[PBEsol] CdAuAgO4 (P-1): energy of mixing ΔE_mix (reference states: Ag2CdO4 and Au2CdO4, both in space group I41/a) = -4.566 meV per atom